r²SCAN run on Sc2IrH2 (I4/mmm) finished: electron-phonon resistivity at 300 K = 12.0 μΩ-cm
PBEsol run on Li2BeSi (R-3m) finished: electron-phonon resistivity at 300 K = 25.6 μΩ-cm
r²SCAN run on BaNi2Si (P63/mmc) finished: electron-phonon resistivity at 300 K = 20.8 μΩ-cm
PBEsol run on Li5MgSi2 (P-4m2) finished: electron-phonon resistivity at 300 K = 15.2 μΩ-cm
PBEsol run on HfBH (R-3m) finished: electron-phonon resistivity at 300 K = 5.8 μΩ-cm
PBEsol run on SrPd3In2 (P6mm) finished: electron-phonon resistivity at 300 K = 8.4 μΩ-cm
r²SCAN run on ThCoSn (P-62m) finished: electron-phonon resistivity at 300 K = 64.7 μΩ-cm
PBEsol run on LiPtH2 (R-3m) finished: electron-phonon resistivity at 300 K = 4.5 μΩ-cm